Task: estimate the r2SCAN result for Rh4InAl3 (space group P4/mmm).
Answer: E_form -0.95 eV atom⁻¹

Q: What does r2SCAN give for Mn3P (space group Cmcm) (remark: not the ground state)?
A: The E_form is -0.26 eV atom⁻¹.

Q: What does HSE06 give for Pd3In2 (space group P-3m1)?
A: The E_form is -0.55 eV atom⁻¹.

Task: estimate the HSE06 result for Fe5Pt4Ni (space group P4/mmm).
Answer: E_form -0.47 eV atom⁻¹

Task: estimate the LDA result for C4H6N2Te2Ge (space group Pmmn) (remark: doubtful: it includes the strain energy of another functional's geometry).
Answer: E_form 0.15 eV atom⁻¹

Task: estimate the PBEsol+D3(BJ) result for C4H6N2Se3 (space group P2_1/c) (remark: doubtful: it includes the strain energy of another functional's geometry).
Answer: E_form 0.11 eV atom⁻¹

Task: estimate the HSE06+D3(BJ) result for CuOCl (space group Pna2_1).
Answer: E_form -0.24 eV atom⁻¹

Q: What does PBEsol give for MgScAu4Zn2 (space group R-3m) (R-3m order with 50% unlike pairs)?
A: The E_form is -0.50 eV atom⁻¹.

Q: What does PBEsol give for Ti2Ir2Co2MgGa (space group P-4m2)?
A: The E_form is -0.57 eV atom⁻¹.

Task: estimate the MS-PBEl result for Ru3Rh4Co (space group Amm2) (remark: doubtful: it includes the strain energy of another functional's geometry).
Answer: E_form 0.09 eV atom⁻¹

Task: estimate the HSE06 result for CuCoCl3I (space group P1) (remark: doubtful: it includes the strain energy of another functional's geometry).
Answer: E_form -0.77 eV atom⁻¹

Q: What does r2SCAN give for Co6Ni2SiGe3 (space group P3m1) (remark: doubtful: it includes the strain energy of another functional's geometry)?
A: The E_form is -0.09 eV atom⁻¹.